{"formula": "asymmetric high-angle grain boundary in bcc Mo, Σ33 (-2 -13 5)/(-3 -3 2), 33.6°, with interstitial C impurity", "case": "site ranked 64 of 76 by stability with a machine-learned interatomic potential (1 = most stable), 0.72 solute atoms/nm²", "xc": "RPBE", "remark": "not checked against measurements", "E_seg relative to the most stable site in bulk Mo (negative if bound) [eV]": -0.21}